| Compound | Space group | System | Functional | Strain energy [meV/atom] | Half-trace of the in-plane stress tensor (compression negative) [GPa] |
|---|---|---|---|---|---|
| Si4Ge3C | #215 | biaxially strained by +1% in the (111) plane | PET-OMat-S (machine-learned potential) | 2.307 | 1.857 |